Relaxed structures from a DFT study of the reaction SiCl4 → SiCl3* + Cl* (dissociative adsorption) on bare anatase TiO2(101)

They can include metastable forms, forms that only their symmetry keeps from distorting, and reference structures, such as a clean host or a free molecule. Many lattices were held, and may come from another functional. Learned potentials proposed many of the starting structures, and made any amorphous part.

A slab (4 Cl, 96 O, 1 Si and 48 Ti atoms), relaxed in r2SCAN+rVV10 with the first 36 atoms held:
149
Lattice="11.3252 0 0 0 10.2475 0 0 0 30" pbc="T T F"
O 3.773 1.525 6
O 7.548 1.525 6
O 11.323 1.525 6
O 1.885 6.649 6
O 5.661 6.649 6
O 9.436 6.649 6
O 1.886 3.627 6.66
O 5.661 3.627 6.66
O 9.436 3.627 6.66
O 3.773 8.751 6.66
O 7.548 8.751 6.66
O 11.323 8.751 6.66
Ti 3.774 3.12 6.878
Ti 7.549 3.12 6.878
Ti 11.324 3.12 6.878
Ti 1.886 8.243 6.878
Ti 5.661 8.243 6.878
Ti 9.436 8.243 6.878
Ti 3.773 0.345 7.408
Ti 7.548 0.345 7.408
Ti 11.323 0.345 7.408
O 3.773 5.083 7.402
O 7.548 5.083 7.402
O 11.323 5.083 7.402
Ti 1.885 5.469 7.408
Ti 5.66 5.469 7.408
Ti 9.435 5.469 7.408
O 1.886 10.207 7.402
O 5.661 10.207 7.402
O 9.436 10.207 7.402
O 3.773 2.171 8.378
O 7.549 2.171 8.378
O 11.324 2.171 8.378
O 1.886 7.295 8.378
O 5.661 7.295 8.378
O 9.436 7.295 8.378
O 7.549 10.167 9.448
O 1.888 5.034 9.465
O 5.659 5.039 9.452
O 9.439 5.041 9.451
O 3.774 10.169 9.452
O 11.322 10.167 9.455
Ti -0.001 1.667 10.319
Ti 3.776 1.673 10.32
Ti 7.549 1.674 10.319
Ti 1.884 6.783 10.308
Ti 5.661 6.795 10.321
Ti 9.436 6.796 10.319
O 1.887 2.074 10.371
O 5.661 2.075 10.37
O 9.438 2.073 10.37
O 0.001 7.192 10.374
O 3.769 7.191 10.375
O 7.549 7.195 10.368
O 1.885 8.688 10.934
O 5.659 8.691 10.937
O 9.438 8.691 10.939
O 0.002 3.565 10.951
O 3.773 3.565 10.957
O 7.55 3.567 10.951
Ti 1.885 3.933 11.025
Ti 5.662 3.955 10.997
Ti 9.439 3.951 10.994
Ti 0.002 9.072 11.004
Ti 3.768 9.073 10.992
Ti 7.548 9.075 10.987
O 0.014 0.618 11.848
O 3.764 0.621 11.845
O 7.548 0.615 11.836
O 5.662 5.739 11.84
O 9.435 5.739 11.841
O 1.878 5.729 11.852
O 3.765 8.671 12.949
O 1.886 3.52 13.02
O 5.652 3.542 12.968
O 9.459 3.538 12.958
O 0.002 8.665 12.963
O 7.551 8.667 12.951
Ti 3.782 0.213 13.803
Ti 7.551 0.209 13.803
Ti 11.323 0.203 13.811
O 9.442 0.598 13.848
Ti 1.88 5.315 13.768
Ti 5.658 5.329 13.815
Ti 9.432 5.331 13.805
O 3.765 5.713 13.845
O 1.89 0.605 13.9
O 5.66 0.602 13.853
O 0.001 5.705 13.872
O 7.545 5.711 13.858
O 7.551 2.092 14.405
O 1.883 7.206 14.43
O 5.659 7.212 14.409
O 9.435 7.206 14.426
O 0.005 2.074 14.503
O 3.777 2.073 14.5
Ti 5.666 2.492 14.499
Ti 9.436 2.485 14.488
Ti 0.002 7.599 14.504
Ti 3.764 7.598 14.467
Ti 7.545 7.612 14.479
Ti 1.889 2.44 14.615
O 9.416 4.247 15.337
O 3.78 9.362 15.328
O 7.55 9.372 15.333
O 11.322 9.369 15.338
O 1.9 4.274 15.384
O 5.631 4.259 15.356
O 5.75 2.029 16.433
O 9.384 2.012 16.427
O 3.801 7.132 16.404
O 7.534 7.131 16.425
O 11.312 7.143 16.445
O 1.901 2.083 16.612
Ti 1.865 3.893 17.254
O 11.308 4.285 17.32
Ti 3.824 8.991 17.334
O 9.428 9.358 17.34
Ti 5.651 3.841 17.41
Ti 9.431 3.866 17.366
O 7.539 4.237 17.386
Ti 7.563 8.951 17.391
Ti 11.283 8.971 17.365
O 5.685 9.345 17.356
O 1.882 9.431 17.36
O 3.753 4.205 17.452
Ti 5.693 1.07 17.927
Ti 9.421 1.086 17.939
Ti 3.772 6.214 17.925
Ti 7.539 6.184 17.929
O 3.83 0.605 17.994
Ti 11.321 6.204 17.988
O 11.282 0.57 18.123
O 1.897 5.732 18.068
O 9.417 5.701 18.128
O 7.563 0.537 18.19
Ti 1.879 0.883 18.185
O 5.653 5.685 18.154
O 5.662 2.662 18.81
O 9.466 2.699 18.786
O 3.779 7.827 18.758
O 7.558 7.79 18.799
O 11.306 7.844 18.795
O 1.579 2.849 19.008
Cl 2.145 0.167 20.319
Si 1.203 3.32 20.508
Cl 0.195 5.151 20.502
Cl 11.235 2.168 21.537
Cl 2.908 3.651 21.541

A slab (4 Cl, 96 O, 1 Si and 48 Ti atoms), relaxed in r2SCAN+rVV10 with the first 36 atoms held:
149
Lattice="11.3252 0 0 0 10.2475 0 0 0 30" pbc="T T F"
O 3.773 1.525 6
O 7.548 1.525 6
O 11.323 1.525 6
O 1.885 6.649 6
O 5.661 6.649 6
O 9.436 6.649 6
O 1.886 3.627 6.66
O 5.661 3.627 6.66
O 9.436 3.627 6.66
O 3.773 8.751 6.66
O 7.548 8.751 6.66
O 11.323 8.751 6.66
Ti 3.774 3.12 6.878
Ti 7.549 3.12 6.878
Ti 11.324 3.12 6.878
Ti 1.886 8.243 6.878
Ti 5.661 8.243 6.878
Ti 9.436 8.243 6.878
Ti 3.773 0.345 7.408
Ti 7.548 0.345 7.408
Ti 11.323 0.345 7.408
O 3.773 5.083 7.402
O 7.548 5.083 7.402
O 11.323 5.083 7.402
Ti 1.885 5.469 7.408
Ti 5.66 5.469 7.408
Ti 9.435 5.469 7.408
O 1.886 10.207 7.402
O 5.661 10.207 7.402
O 9.436 10.207 7.402
O 3.773 2.171 8.378
O 7.549 2.171 8.378
O 11.324 2.171 8.378
O 1.886 7.295 8.378
O 5.661 7.295 8.378
O 9.436 7.295 8.378
O 5.66 5.04 9.449
O 7.55 10.165 9.45
O 1.887 5.039 9.457
O 9.438 5.042 9.451
O 3.773 10.166 9.451
O 11.323 10.162 9.463
Ti 11.322 1.643 10.312
Ti 3.776 1.675 10.319
Ti 7.552 1.673 10.32
Ti 1.883 6.8 10.309
Ti 5.663 6.796 10.321
Ti 9.437 6.794 10.32
O 1.886 2.072 10.37
O 5.661 2.072 10.369
O 9.439 2.069 10.372
O 0 7.192 10.376
O 3.771 7.193 10.372
O 7.549 7.195 10.37
O 0.001 3.567 10.944
O 3.772 3.565 10.948
O 7.55 3.566 10.943
O 1.887 8.687 10.941
O 5.66 8.69 10.942
O 9.436 8.689 10.946
Ti 1.878 3.938 10.993
Ti 9.445 3.949 10.992
Ti 5.663 3.952 10.99
Ti 3.773 9.074 10.989
Ti 7.55 9.076 10.991
Ti 11.323 9.059 11.049
O 3.77 0.616 11.844
O 7.547 0.613 11.839
O 1.876 5.737 11.849
O 5.662 5.736 11.84
O 9.442 5.739 11.844
O 0.008 0.616 11.851
O 1.889 3.536 12.986
O 5.659 3.539 12.96
O 9.446 3.54 12.955
O 0.003 8.655 12.988
O 3.764 8.663 12.953
O 7.556 8.663 12.957
Ti 3.785 0.208 13.802
Ti 7.556 0.204 13.808
Ti 11.317 0.154 13.8
Ti 5.663 5.326 13.81
Ti 9.435 5.329 13.806
Ti 1.878 5.356 13.762
O 3.768 5.714 13.849
O 1.888 0.593 13.876
O 5.661 0.592 13.851
O 9.441 0.586 13.852
O 0.002 5.706 13.891
O 7.548 5.708 13.862
O 7.552 2.083 14.415
O 5.663 7.209 14.406
O 0.003 2.081 14.451
O 3.775 2.072 14.465
Ti 1.873 2.449 14.495
Ti 5.666 2.485 14.485
Ti 9.448 2.477 14.478
O 1.889 7.2 14.459
O 9.433 7.2 14.452
Ti 3.777 7.601 14.473
Ti 7.549 7.609 14.486
Ti 11.319 7.563 14.65
O 5.634 4.248 15.35
O 9.434 4.239 15.34
O 3.785 9.36 15.336
O 7.547 9.368 15.342
O 1.892 4.263 15.372
O 11.319 9.382 15.36
O 5.715 2.01 16.426
O 9.422 2.005 16.418
O 3.836 7.123 16.42
O 7.517 7.128 16.431
O 1.874 2.044 16.498
O 11.31 7.146 16.511
Ti 1.838 3.963 17.241
Ti 3.823 8.958 17.348
O 1.891 9.376 17.34
Ti 5.646 3.826 17.399
Ti 9.423 3.859 17.365
O 3.758 4.199 17.431
O 7.533 4.228 17.37
O 11.32 4.254 17.391
Ti 7.566 8.948 17.394
Ti 11.281 8.915 17.365
O 5.675 9.34 17.382
O 9.427 9.353 17.368
Ti 1.876 0.931 17.895
Ti 5.691 1.058 17.918
Ti 9.439 1.077 17.926
Ti 3.791 6.193 17.934
Ti 7.534 6.18 17.934
O 3.796 0.579 18.032
O 1.909 5.72 18.041
O 11.318 0.576 18.119
O 9.399 5.697 18.12
O 7.558 0.546 18.159
O 5.654 5.663 18.177
Ti 11.295 6.162 18.309
O 5.65 2.645 18.806
O 9.424 2.683 18.777
O 3.764 7.807 18.78
O 7.553 7.786 18.802
O 11.306 7.902 18.851
O 1.761 2.675 18.955
Cl 0.112 5.429 20.441
Si 1.701 2.377 20.544
Cl 2.246 0.364 20.586
Cl 11.236 2.351 21.452
Cl 3.057 3.477 21.541

A slab (4 Cl, 96 O, 1 Si and 48 Ti atoms), relaxed in r2SCAN+rVV10 with the first 36 atoms held:
149
Lattice="11.3252 0 0 0 10.2475 0 0 0 30" pbc="T T F"
O 3.773 1.525 6
O 7.548 1.525 6
O 11.323 1.525 6
O 1.885 6.649 6
O 5.661 6.649 6
O 9.436 6.649 6
O 1.886 3.627 6.66
O 5.661 3.627 6.66
O 9.436 3.627 6.66
O 3.773 8.751 6.66
O 7.548 8.751 6.66
O 11.323 8.751 6.66
Ti 3.774 3.12 6.878
Ti 7.549 3.12 6.878
Ti 11.324 3.12 6.878
Ti 1.886 8.243 6.878
Ti 5.661 8.243 6.878
Ti 9.436 8.243 6.878
Ti 3.773 0.345 7.408
Ti 7.548 0.345 7.408
Ti 11.323 0.345 7.408
O 3.773 5.083 7.402
O 7.548 5.083 7.402
O 11.323 5.083 7.402
Ti 1.885 5.469 7.408
Ti 5.66 5.469 7.408
Ti 9.435 5.469 7.408
O 1.886 10.207 7.402
O 5.661 10.207 7.402
O 9.436 10.207 7.402
O 3.773 2.171 8.378
O 7.549 2.171 8.378
O 11.324 2.171 8.378
O 1.886 7.295 8.378
O 5.661 7.295 8.378
O 9.436 7.295 8.378
O 5.661 5.04 9.449
O 9.436 5.04 9.449
O 3.774 10.164 9.449
O 7.548 10.164 9.449
O 11.323 10.164 9.449
O 1.886 5.039 9.452
Ti 3.774 1.669 10.321
Ti 7.549 1.669 10.321
Ti 11.324 1.669 10.321
Ti 1.886 6.789 10.32
Ti 5.661 6.793 10.321
Ti 9.436 6.793 10.321
O 1.886 2.068 10.37
O 5.661 2.07 10.37
O 9.436 2.069 10.37
O -0.001 7.192 10.37
O 3.773 7.192 10.37
O 7.549 7.193 10.369
O 3.774 3.564 10.94
O 7.549 3.565 10.942
O 11.324 3.564 10.941
O 1.886 8.688 10.939
O 5.661 8.688 10.94
O 9.436 8.688 10.94
Ti 1.886 3.947 10.994
Ti 5.661 3.951 10.989
Ti 9.436 3.951 10.989
Ti -0.001 9.073 10.988
Ti 3.772 9.073 10.988
Ti 7.548 9.073 10.987
O 3.773 0.608 11.842
O 7.549 0.607 11.841
O 11.324 0.608 11.842
O 1.886 5.73 11.845
O 5.661 5.733 11.842
O 9.436 5.732 11.842
O 1.886 3.524 12.964
O 5.658 3.529 12.958
O 9.439 3.529 12.958
O -0.001 8.65 12.957
O 3.773 8.65 12.958
O 7.548 8.651 12.956
Ti 3.773 0.187 13.811
Ti 7.548 0.187 13.809
Ti 11.324 0.187 13.81
Ti 1.886 5.305 13.81
Ti 5.661 5.312 13.812
Ti 9.437 5.312 13.812
O 1.886 0.574 13.857
O 5.66 0.574 13.856
O 9.436 0.574 13.856
O 0 5.697 13.858
O 3.773 5.696 13.859
O 7.549 5.697 13.857
O 3.774 2.065 14.44
O 7.548 2.069 14.425
O 11.323 2.065 14.44
O 1.886 7.19 14.434
O 5.661 7.192 14.432
O 9.437 7.192 14.432
Ti 1.886 2.462 14.497
Ti 5.661 2.468 14.48
Ti 9.436 2.468 14.48
Ti 0.001 7.591 14.48
Ti 3.772 7.591 14.48
Ti 7.549 7.592 14.48
O 5.66 4.225 15.349
O 9.438 4.225 15.349
O 0 9.345 15.347
O 3.771 9.345 15.347
O 7.548 9.346 15.346
O 1.886 4.221 15.353
O 1.887 1.967 16.443
O 5.672 1.979 16.425
O 9.423 1.979 16.425
O 3.775 7.098 16.431
O 7.548 7.095 16.428
O 11.322 7.098 16.43
Ti 1.886 3.804 17.385
Ti 5.661 3.806 17.391
Ti 9.436 3.806 17.391
O 3.774 4.197 17.39
O 7.548 4.198 17.386
O 11.323 4.197 17.39
Ti 3.775 8.931 17.386
Ti 7.548 8.924 17.391
Ti 11.321 8.932 17.385
O 1.886 9.321 17.391
O 5.663 9.315 17.38
O 9.433 9.314 17.381
Ti 5.665 1.028 17.921
Ti 9.43 1.028 17.921
Ti -0.001 6.155 17.932
Ti 3.772 6.154 17.932
Ti 7.548 6.15 17.93
Ti 1.885 1.021 17.96
O 3.786 0.531 18.125
O 11.31 0.531 18.121
O 7.548 0.518 18.151
O 1.886 5.649 18.152
O 5.66 5.646 18.157
O 9.436 5.647 18.157
O 1.885 2.644 18.802
O 5.665 2.628 18.799
O 9.433 2.628 18.799
O 0.002 7.759 18.801
O 3.769 7.759 18.802
O 7.548 7.751 18.801
Cl 1.872 10.237 20.698
Cl 3.592 2.716 21.494
Cl 0.252 2.773 21.529
Si 1.908 1.679 21.865
Cl 1.916 1.036 23.781

A slab (4 Cl, 96 O, 1 Si and 48 Ti atoms), relaxed in r2SCAN+rVV10 with the first 36 atoms held:
149
Lattice="11.3252 0 0 0 10.2475 0 0 0 30" pbc="T T F"
O 3.773 1.525 6
O 7.548 1.525 6
O 11.323 1.525 6
O 1.885 6.649 6
O 5.661 6.649 6
O 9.436 6.649 6
O 1.886 3.627 6.66
O 5.661 3.627 6.66
O 9.436 3.627 6.66
O 3.773 8.751 6.66
O 7.548 8.751 6.66
O 11.323 8.751 6.66
Ti 3.774 3.12 6.878
Ti 7.549 3.12 6.878
Ti 11.324 3.12 6.878
Ti 1.886 8.243 6.878
Ti 5.661 8.243 6.878
Ti 9.436 8.243 6.878
Ti 3.773 0.345 7.408
Ti 7.548 0.345 7.408
Ti 11.323 0.345 7.408
O 3.773 5.083 7.402
O 7.548 5.083 7.402
O 11.323 5.083 7.402
Ti 1.885 5.469 7.408
Ti 5.66 5.469 7.408
Ti 9.435 5.469 7.408
O 1.886 10.207 7.402
O 5.661 10.207 7.402
O 9.436 10.207 7.402
O 3.773 2.171 8.378
O 7.549 2.171 8.378
O 11.324 2.171 8.378
O 1.886 7.295 8.378
O 5.661 7.295 8.378
O 9.436 7.295 8.378
O 7.548 10.166 9.448
O 1.884 5.034 9.464
O 5.658 5.04 9.451
O 9.438 5.039 9.451
O 3.775 10.167 9.455
O 11.324 10.168 9.452
Ti 3.774 1.666 10.32
Ti 7.549 1.673 10.319
Ti 11.321 1.673 10.32
Ti 1.888 6.784 10.308
Ti 5.661 6.796 10.319
Ti 9.437 6.795 10.32
O 1.885 2.073 10.371
O 5.66 2.072 10.37
O 9.436 2.074 10.37
O 0.003 7.191 10.374
O 3.771 7.192 10.373
O 7.549 7.195 10.368
O 1.887 8.688 10.934
O 5.659 8.69 10.939
O 9.439 8.691 10.937
O 0 3.565 10.957
O 3.771 3.565 10.951
O 7.548 3.566 10.95
Ti 1.887 3.932 11.023
Ti 5.658 3.95 10.994
Ti 9.435 3.954 10.996
Ti 0.003 9.073 10.991
Ti 3.77 9.072 11.004
Ti 7.549 9.075 10.988
O 0.009 0.62 11.845
O 3.759 0.618 11.848
O 7.55 0.614 11.836
O 5.663 5.738 11.841
O 9.435 5.738 11.84
O 1.895 5.728 11.851
O 0.007 8.67 12.949
O 1.887 3.519 13.018
O 5.639 3.537 12.958
O 9.445 3.541 12.966
O 3.771 8.664 12.964
O 7.547 8.666 12.952
Ti 3.775 0.201 13.812
Ti 7.547 0.206 13.804
Ti 11.316 0.212 13.804
O 5.656 0.596 13.848
Ti 1.893 5.316 13.767
Ti 5.666 5.329 13.805
Ti 9.439 5.327 13.813
O 0.007 5.712 13.844
O 1.883 0.603 13.9
O 9.438 0.6 13.853
O 3.772 5.704 13.872
O 7.552 5.71 13.857
O 7.547 2.09 14.406
O 1.89 7.205 14.43
O 5.663 7.205 14.427
O 9.438 7.211 14.409
O 3.768 2.073 14.502
O 11.321 2.071 14.499
Ti 5.662 2.483 14.487
Ti 9.432 2.49 14.498
Ti 0.007 7.597 14.467
Ti 3.771 7.598 14.506
Ti 7.552 7.61 14.479
Ti 1.884 2.44 14.61
O 5.682 4.246 15.337
O 3.775 9.368 15.339
O 7.548 9.37 15.334
O 11.318 9.36 15.329
O 1.872 4.273 15.381
O 9.466 4.258 15.355
O 5.712 2.011 16.428
O 9.349 2.027 16.431
O 3.786 7.141 16.446
O 7.563 7.128 16.425
O 11.296 7.13 16.404
O 1.872 2.081 16.61
Ti 1.907 3.89 17.251
O 3.789 4.283 17.318
Ti 11.274 8.988 17.335
O 5.67 9.355 17.342
Ti 9.446 3.838 17.408
Ti 5.666 3.863 17.367
O 0.019 4.202 17.449
O 7.558 4.235 17.384
Ti 7.534 8.948 17.392
Ti 3.814 8.968 17.368
O 9.413 9.341 17.359
O 1.891 9.427 17.361
Ti 5.676 1.084 17.939
Ti 9.405 1.068 17.924
Ti 0 6.211 17.925
Ti 7.559 6.181 17.929
O 11.268 0.603 17.991
Ti 3.776 6.201 17.989
O 3.815 0.568 18.126
O 1.874 5.729 18.066
O 5.68 5.697 18.131
O 7.535 0.537 18.185
Ti 1.893 0.882 18.183
O 9.444 5.681 18.154
O 5.629 2.696 18.787
O 9.436 2.658 18.809
O 3.79 7.841 18.796
O 7.539 7.787 18.799
O 11.32 7.823 18.758
O 2.19 2.847 19.003
Cl 1.62 0.165 20.317
Si 2.54 3.333 20.505
Cl 3.567 5.153 20.501
Cl 0.812 3.688 21.491
Cl 3.803 2.186 21.575

A slab (4 Cl, 96 O, 1 Si and 48 Ti atoms), relaxed in r2SCAN+rVV10 with the first 36 atoms held:
149
Lattice="11.3252 0 0 0 10.2475 0 0 0 30" pbc="T T F"
O 3.773 1.525 6
O 7.548 1.525 6
O 11.323 1.525 6
O 1.885 6.649 6
O 5.661 6.649 6
O 9.436 6.649 6
O 1.886 3.627 6.66
O 5.661 3.627 6.66
O 9.436 3.627 6.66
O 3.773 8.751 6.66
O 7.548 8.751 6.66
O 11.323 8.751 6.66
Ti 3.774 3.12 6.878
Ti 7.549 3.12 6.878
Ti 11.324 3.12 6.878
Ti 1.886 8.243 6.878
Ti 5.661 8.243 6.878
Ti 9.436 8.243 6.878
Ti 3.773 0.345 7.408
Ti 7.548 0.345 7.408
Ti 11.323 0.345 7.408
O 3.773 5.083 7.402
O 7.548 5.083 7.402
O 11.323 5.083 7.402
Ti 1.885 5.469 7.408
Ti 5.66 5.469 7.408
Ti 9.435 5.469 7.408
O 1.886 10.207 7.402
O 5.661 10.207 7.402
O 9.436 10.207 7.402
O 3.773 2.171 8.378
O 7.549 2.171 8.378
O 11.324 2.171 8.378
O 1.886 7.295 8.378
O 5.661 7.295 8.378
O 9.436 7.295 8.378
O 3.774 10.164 9.45
O 11.324 10.164 9.45
O 1.886 5.038 9.452
O 5.661 5.038 9.452
O 9.436 5.037 9.452
O 7.548 10.164 9.45
Ti -0.001 1.669 10.321
Ti 3.774 1.67 10.322
Ti 7.549 1.669 10.322
Ti 1.888 6.789 10.321
Ti 5.661 6.791 10.322
Ti 9.437 6.789 10.322
O 1.886 2.069 10.372
O 5.662 2.069 10.371
O 9.436 2.068 10.371
O 3.774 7.191 10.371
O 7.549 7.191 10.37
O 11.324 7.19 10.371
O -0.001 3.563 10.945
O 3.774 3.563 10.947
O 7.549 3.563 10.946
O 1.886 8.687 10.939
O 5.661 8.687 10.941
O 9.436 8.687 10.939
Ti 1.886 3.949 10.995
Ti 9.436 3.948 10.995
Ti 5.661 3.95 10.992
Ti 3.772 9.074 10.988
Ti 7.548 9.072 10.988
Ti 11.323 9.071 10.986
O 0 0.608 11.844
O 3.773 0.607 11.843
O 7.55 0.607 11.843
O 1.887 5.729 11.844
O 5.661 5.731 11.845
O 9.435 5.729 11.844
O 1.884 3.522 12.967
O 5.662 3.526 12.962
O 9.438 3.522 12.967
O 3.774 8.649 12.957
O 7.549 8.649 12.956
O -0.001 8.65 12.951
Ti 3.772 0.185 13.811
Ti 7.547 0.189 13.809
Ti 11.323 0.189 13.806
Ti 1.888 5.304 13.815
Ti 5.664 5.309 13.816
Ti 9.436 5.303 13.815
O 1.886 0.573 13.865
O 5.661 0.572 13.861
O 9.437 0.574 13.864
O 3.774 5.692 13.862
O 7.549 5.692 13.863
O 11.324 5.692 13.857
O 3.775 2.066 14.435
O 7.548 2.065 14.436
O 1.887 7.188 14.43
O 5.662 7.189 14.433
O 9.436 7.189 14.43
O -0.001 2.062 14.454
Ti 1.885 2.465 14.5
Ti 5.658 2.468 14.486
Ti 9.434 2.463 14.5
Ti 3.772 7.588 14.479
Ti 7.55 7.591 14.478
Ti 11.322 7.585 14.47
O 3.775 9.342 15.347
O 7.549 9.342 15.345
O 11.322 9.34 15.339
O 1.884 4.224 15.356
O 5.66 4.222 15.354
O 9.438 4.224 15.356
O 1.911 1.974 16.447
O 5.662 1.974 16.434
O 9.413 1.974 16.446
O 0 7.094 16.418
O 3.775 7.093 16.429
O 7.549 7.094 16.429
Ti 1.887 3.801 17.399
Ti 5.662 3.803 17.4
Ti 9.437 3.802 17.399
O 3.774 4.196 17.396
O 7.548 4.197 17.396
O 11.324 4.194 17.395
Ti 3.774 8.927 17.385
Ti 7.549 8.926 17.385
Ti 11.324 8.936 17.361
O 1.888 9.322 17.373
O 5.661 9.314 17.376
O 9.433 9.322 17.374
Ti 5.661 1.023 17.931
Ti -0.001 6.158 17.922
Ti 3.772 6.152 17.931
Ti 7.55 6.152 17.93
Ti 1.892 1.023 17.957
Ti 9.43 1.024 17.957
O 11.324 0.543 18.09
O 3.782 0.513 18.161
O 7.54 0.514 18.162
O 1.885 5.65 18.156
O 5.661 5.648 18.159
O 9.438 5.649 18.156
O 1.886 2.638 18.813
O 5.66 2.625 18.806
O 9.436 2.638 18.813
O 3.768 7.757 18.802
O 7.556 7.757 18.802
O 11.323 7.765 18.784
Cl 1.681 10.055 20.714
Cl 9.649 10.052 20.715
Cl -0.001 2.544 21.546
Si 0.002 0.541 21.611
Cl 0.004 10.132 23.518

A slab (4 Cl, 96 O, 1 Si and 48 Ti atoms), relaxed in r2SCAN+rVV10 with the first 36 atoms held:
149
Lattice="11.3252 0 0 0 10.2475 0 0 0 30" pbc="T T F"
O 3.773 1.525 6
O 7.548 1.525 6
O 11.323 1.525 6
O 1.885 6.649 6
O 5.661 6.649 6
O 9.436 6.649 6
O 1.886 3.627 6.66
O 5.661 3.627 6.66
O 9.436 3.627 6.66
O 3.773 8.751 6.66
O 7.548 8.751 6.66
O 11.323 8.751 6.66
Ti 3.774 3.12 6.878
Ti 7.549 3.12 6.878
Ti 11.324 3.12 6.878
Ti 1.886 8.243 6.878
Ti 5.661 8.243 6.878
Ti 9.436 8.243 6.878
Ti 3.773 0.345 7.408
Ti 7.548 0.345 7.408
Ti 11.323 0.345 7.408
O 3.773 5.083 7.402
O 7.548 5.083 7.402
O 11.323 5.083 7.402
Ti 1.885 5.469 7.408
Ti 5.66 5.469 7.408
Ti 9.435 5.469 7.408
O 1.886 10.207 7.402
O 5.661 10.207 7.402
O 9.436 10.207 7.402
O 3.773 2.171 8.378
O 7.549 2.171 8.378
O 11.324 2.171 8.378
O 1.886 7.295 8.378
O 5.661 7.295 8.378
O 9.436 7.295 8.378
O 1.886 5.04 9.448
O 5.662 5.039 9.45
O 9.436 5.039 9.45
O 3.773 10.161 9.452
O 7.549 10.162 9.452
O 11.324 10.161 9.452
Ti 3.775 1.665 10.322
Ti 7.549 1.666 10.323
Ti 11.323 1.664 10.322
Ti 1.888 6.794 10.319
Ti 5.661 6.792 10.322
Ti 9.437 6.792 10.322
O 1.886 2.065 10.371
O 5.662 2.066 10.371
O 9.436 2.066 10.371
O 3.774 7.192 10.371
O 7.549 7.193 10.37
O 11.324 7.192 10.371
O 3.774 3.562 10.938
O 7.549 3.563 10.939
O 11.324 3.562 10.937
O 1.886 8.686 10.945
O 5.661 8.686 10.946
O 9.436 8.687 10.946
Ti 1.885 3.946 10.984
Ti 5.661 3.948 10.988
Ti 9.436 3.948 10.988
Ti 3.773 9.074 10.994
Ti 7.548 9.072 10.992
Ti 11.322 9.071 10.994
O 3.776 0.604 11.845
O 7.549 0.606 11.846
O 11.323 0.604 11.845
O 1.886 5.731 11.842
O 5.661 5.73 11.843
O 9.437 5.729 11.842
O 1.886 3.523 12.948
O 5.662 3.524 12.956
O 9.436 3.523 12.956
O 0.001 8.644 12.966
O 3.772 8.643 12.967
O 7.549 8.646 12.963
Ti 3.775 0.175 13.817
Ti 7.547 0.182 13.816
Ti 11.32 0.177 13.816
Ti 1.887 5.312 13.802
Ti 5.665 5.309 13.811
Ti 9.437 5.307 13.811
O 1.886 0.564 13.857
O 5.661 0.565 13.864
O 9.436 0.566 13.864
O -0.001 5.695 13.861
O 3.773 5.695 13.861
O 7.549 5.694 13.86
O 3.775 2.063 14.427
O 7.548 2.062 14.431
O 11.323 2.063 14.427
O 5.663 7.186 14.438
O 9.436 7.187 14.437
Ti 1.884 2.457 14.464
Ti 5.658 2.465 14.479
Ti 9.434 2.463 14.479
O 1.886 7.182 14.455
Ti 3.775 7.584 14.496
Ti 7.549 7.589 14.487
Ti 11.321 7.586 14.496
O 1.886 4.212 15.333
O 5.663 4.217 15.345
O 9.432 4.218 15.345
O 3.773 9.343 15.357
O 7.549 9.341 15.356
O 11.323 9.343 15.356
O 1.887 1.963 16.413
O 5.662 1.967 16.429
O 9.438 1.967 16.428
O 3.799 7.094 16.444
O 7.55 7.091 16.436
O 11.299 7.095 16.444
Ti 1.887 3.81 17.346
Ti 5.66 3.798 17.389
Ti 9.437 3.799 17.388
O 3.777 4.192 17.366
O 7.548 4.189 17.377
O 11.319 4.193 17.364
Ti 0 8.92 17.403
Ti 3.772 8.92 17.402
Ti 7.549 8.921 17.402
O 1.886 9.316 17.389
O 5.66 9.312 17.401
O 9.436 9.313 17.401
Ti 1.886 1.032 17.92
Ti 5.66 1.023 17.93
Ti 9.438 1.023 17.929
Ti 3.775 6.142 17.949
Ti 7.548 6.141 17.934
Ti 11.322 6.141 17.948
O 1.886 5.654 18.08
O 0.001 0.523 18.155
O 3.771 0.522 18.155
O 7.549 0.52 18.155
O 5.665 5.633 18.169
O 9.432 5.632 18.17
O 1.886 2.645 18.777
O 5.656 2.626 18.802
O 9.439 2.626 18.801
O 7.549 7.744 18.809
O 0.01 7.75 18.813
O 3.763 7.75 18.813
Cl 0.186 4.81 20.757
Cl 3.579 4.83 20.758
Si 1.885 4.261 21.733
Cl 1.899 2.267 22.014
Cl 1.877 5.185 23.527
